Simulation summary

[LAK on r2SCAN geometries] I-substituted SnO2 (P42/mnm, O-site dopant fraction x = 2.08%, N_I = 1.1×10²¹ cm⁻³), periodic array of neutral dopants, at the undoped r2SCAN lattice, site symmetry m, no spin-orbit coupling (remark: not checked against measurements; another form is close in energy, and other methods may prefer it): dopant-induced VB edge shift (host-core reference) = -0.144 eV, VBM spectral weight = 62 %, I character of the VBM = 8.3 %, dopant-induced CB edge shift (host-core reference) = 0.030 eV, spectral weight retained by the conduction band edge = 95 %, projection of the CBM state onto I = 2.0 %
[r2SCAN+rVV10] β-Si3N4(0001) surface terminated with 6.0 F and 6.0 NH per nm², ligand transfer F* + SiCl(CH3)3 → Cl* + SiF(CH3)3, which hands Cl to a top Si atom (originally bonded to 3 N and 1 F), 1.50 nm² cell: zero-point correction to the activation barrier from the adsorbed state = 0.01 eV, ZPE correction to E_TS (referenced to separated reactants) = 0.04 eV, ZPE correction to E_ads before reaction = 0.03 eV, ZPE(separated products) − ZPE(separated reactants) = -0.01 eV
[HSE] normal Ge-Ge bond near the interface between nitrided GeO2 and Ge(001), 1.1 Å into the Ge from interface 2 (remark: one site in one model; one charge is only metastable; this method missed its lab check): ε(+2/0) − E_VBM, Ge = -0.58 eV
[HSE06 ΔSCF on r2SCAN+rVV10 geometries] bare GaN(10-10), surface Ga atom (bonded to 4 N, and to Al of the adsorbate; 1.1 Å below the adsorbate-free surface's top heavy atom) beside reacted AlEt3 (split into C2H5Al (on Ga and N) and 2 × C2H5 (on Ga)), coverage 1.01 per nm² (remark: its lab check passed, but had no case like this; other products may be lower): ΔBE(Ga 2p3/2) vs. the substrate peak = 0.21 eV
[r2SCAN+rVV10] rhombohedral bismuth selenide [R-3m], interstitial P atom: Bader charge of the P atom in charge state +5 = 0.56 e, Bader charge of the P atom in charge state +3 = 0.46 e, Bader charge of the P atom in charge state +1 = 0.08 e, Bader charge of the P atom in charge state -1 = -0.29 e
[RPBE//rev-vdW-DF2] RuCl2(CO)3 on O-precovered Ru(0001) (10.1 O/nm²), 1.59 nm² cell (remark: the same calculation in rev-vdW-DF2 missed its lab check on clean surfaces; an adsorbed state may be short-lived; it may split as it lands; the clean surface's cell may differ in width; it binds differently on the clean surface): change in E_ads with respect to the pristine surface (positive = less strongly bound) = 2.16 eV
[CCSD(T)//ωB97X-D3(BJ)] the gas-phase ion-pair formation e⁻ + CuCl(C2Me2) → Cu(C2Me2)⁺ + Cl⁻ + e⁻, C2Me2: 2-butyne (remark: not checked against measurements): 0 K thermochemical limit for the reaction = 7.32 eV
[r²SCAN] amorphous mixed oxide of indium, gallium and zinc in the atomic proportions 3:1:2, In atom (bonded to 5 O and 1 H; to 6 O without the defect; 2.08 Å from the defect) at an O vacancy holding two H (charge +2; as one H on metal and a hydroxyl; the missing O was bonded to 1 In and 2 Zn; nearest metals Zn at 1.9 Å, Zn at 2.0 Å, In at 2.1 Å, In at 3.3 Å and Ga at 3.4 Å) (remark: not checked against measurements; a learned potential made the glass; without the cell's charged background, about 0.2 eV higher per unit of positive charge; with the core hole its sign may differ): initial-state indium 1s core-electron binding energy minus its mean value in the film without defects = 0.66 eV, In 1s BE shift (initial state only, same atom, defective minus pristine) = 0.75 eV
[r2SCAN+rVV10//rev-vdW-DF2] HF* on Mo3Si(110) (Si-terminated) with 14.8 F per nm² pre-adsorbed, 1.35 nm² cell (remark: the same calculation in rev-vdW-DF2 missed its lab check on clean surfaces; the surface itself rearranges; the layer rearranges into a lower form than its reference; may include a further rebuilding of the surface): chemisorption or physisorption energy (negative if bound) = -0.29 eV, change in E_ads with respect to the pristine surface (positive = less strongly bound) = 0.02 eV
[rev-vdW-DF2] elementary step H2O2* → OOH* + H* on PF3-covered Mo(110) with 3.6 preadsorbed PF3 per nm², 1.12 nm² cell (remark: this method missed its lab check on clean surfaces' barriers; only an estimate, as no saddle converged; a reactant or product has no intact minimum): TS energy vs. gas-phase reactant = -0.95 eV
[HSE] argutite (germanium dioxide), Al-Al pair (Al_Ge–Al_Ge), in its lowest form at each charge (remark: not checked against measurements): V_rel (q = 0) = 0.9 Å^3
[TASK] C interstitial near the SiO2/4H-SiC(1-100) interface, 1.0 Å into the amorphous SiO2 from interface 1, bonded to 1 C + 1 O at charge +2, bonded to 1 O at charge -2 (remark: one site in one model; includes a wider rearrangement of the stack; its rebonding leaves an atom further out short of a bond; the same calculation in HSE06 missed its lab check): U_eff (q = +1) = 1.86 eV, U_eff (q = 0) = 1.48 eV, U_eff (q = -1) = 0.42 eV
[RPBE] substitutional Sn (Ni site) at the (011) twin boundary of NiSi in the MnP structure, 1.51 solute atoms per nm² (remark: not checked against measurements): ΔE_seg, most stable site, referenced to the like site in bulk NiSi (negative for binding) = -0.82 eV
[harmonic transition-state theory on RPBE//rev-vdW-DF2] surface reaction HCOOH* → COOH* + H* over Ir(111) in the presence of 3.1 adsorbed acac groups per nm², 1.61 nm² cell, acac: acetylacetonate (remark: the layer has a lower arrangement that the search missed; counts from the reactant's rearranged layer; the top may be too high, as its layer is in a higher form than the reactant's; the search may have missed a lower arrangement of the layer; any barrier to entering the layer is left out): log10 of the reactive sticking coefficient at 300 °C, neglecting site blocking by the layer = -20.2
[r2SCAN+rVV10] Si0.5Ge0.5(100)-(2×1), with one Cl on each dimer atom, etch step (*Ge)GeCl3 + HCl(g) → *GeH + GeCl4(g) (HCl breaking the last Ge-Ge back bond; once the site has reacted with 2 Cl2), at the Ge that starts bonded to Cl at 2.17, Cl at 2.17, Cl at 2.18 and Ge at 2.57 Å, whose 2.57 Å bond breaks, 1.22 nm² cell (remark: includes the strain of a crowded layer; may include the relief of strain in an etched pit; one random arrangement of the alloy): change in supercell dipole along the outward surface normal, from the pre-reaction surface to the post-reaction surface free of gaseous products = 0.18 e Å
[HSE] HfZrO4 [Pc], Al on Zr's site next to F on O's site, polar orthorhombic phase, Hf and Zr in alternate (001) planes, charge +1, spin 1/2, on the O site with 2 Hf and 1 Zr at a mean 2.11 Å, about C1 symmetry, nucleus: Hf with 7 O at 2.05 to 2.29 Å, 3.64 Å from the atom with the most spin (remark: a lower, rearranged state exists): site spin magnetisation (Voronoi-cell integration) = -0.001 electrons, d-orbital spin population in the atom's PAW sphere = -0.001 electrons